Computed values

crystal & case & functional & remark & Q$_{Bader}$ of W (final state, incl. core-hole charge) [e] & adsorbate Bader electron gain in the core-hole state (overstates charge transfer) \\
\hline
bare (-111) surface of monoclinic HfO$_2$ & W atom (in Cl5W; bonded to 5 Cl, and to O of the surface) of reacted WCl6 (split into Cl5W (on Hf and O) and Cl (on Hf)), adsorbed at an areal density of 0.76/nm² & r²SCAN on r²SCAN+rVV10 geometries & other products may be lower; less sure, as electrons probably drifted into a level that the hole pulls down & 2.25 & 0.51 \\